{"compound": "amorphous InGaZnO4 of low density (4.75 g/cm³)", "system": "Zn atom (bonded to 4 O; 2.99 Å from the defect) at an O vacancy (charge 0; the missing O was bonded to 1 In, 1 Ga and 2 Zn; nearest metals Zn at 2.1 Å, Ga at 2.2 Å, In at 2.3 Å, Zn at 2.4 Å and Zn at 3.0 Å)", "method": "HSE06 on r2SCAN geometries", "remark": "such values missed their lab check; a learned potential made the glass", "⁶⁷Zn C_Q [MHz]": 31.1}